Q: What does r²SCAN+rVV10 give for a free-standing (101) slab of tetragonal (P42/nmc) Hf0.5Zr0.5O2 with 6 cation layers (hkl for a, b, c = 3.6, 3.6, 5.2 Å, Hf and Zr on alternating planes, no adsorbates, 2 Lu_Hf and 1 V_O in each 45 Å² surface cell, dopants in the first subsurface cation layer) (remark: this method missed its lab check; the doped film is only metastable with the dopants in the middle; includes a rearrangement of a face with the dopants in the middle)?
A: The segregation energy from the film's middle (negative if favorable) is -0.511 eV per Lu.

Task: estimate the LDA on r²SCAN+rVV10 geometries result for a free-standing La2O3 (0001) thin film of 6 cation layers (hexagonal, P-3m1) (indexed on a 3.9 × 3.9 × 6.1 Å cell, 2×2 supercell, clean, 1 Lu substituting for La per 53 Å² cell in the outermost cation layer) (remark: the same calculation in r2SCAN+rVV10 missed its lab check).
Answer: segregation energy from the film's middle (negative if favorable) 0.406 eV per Lu